Computed values

At the PBEsol level, a (001) slab of orthorhombic Pd2Co (space group Immm) (16.2 Å slab) shows a surface energy γ of 2.09 J m⁻². According to HSE06, the (11-20) surface of MgCuP (space group P63mc) (7.9 Å film) has a surface energy γ of 0.78 J m⁻². According to HSE06, the (110) surface of Nb2VMo (space group Fm-3m) (4.5 Å film) (remark: doubtful: it includes the strain energy of another functional's geometry) has a surface energy γ of 2.67 J m⁻². At the HSE06 level, the (11-20) surface of YPd2ZnGa2 (space group P-3m1) (8.5 Å film) (remark: doubtful: it includes the strain energy of another functional's geometry) shows a surface energy γ of 1.28 J m⁻². According to PET-OMAD-S (machine-learned potential), a (100) slab of tetragonal Zn2Pt2La (space group I4/mmm) (6.0 Å slab) has a surface energy γ of 1.20 J m⁻². At the HSE06 level, a (010) slab of orthorhombic Au3Pd4 (space group Immm) (7.9 Å slab) (remark: doubtful: it includes the strain energy of another functional's geometry) shows a surface energy γ of 1.34 J m⁻². According to r2SCAN+SOC, a (110) slab of tetragonal PtIr5 (space group P4/mmm) (5.8 Å slab) has a surface energy γ of 2.86 J m⁻². At the HSE06 level, the (001) surface of BeTl2GeTe4 (space group I-42m) (6.5 Å film) shows a surface energy γ of 0.44 J m⁻².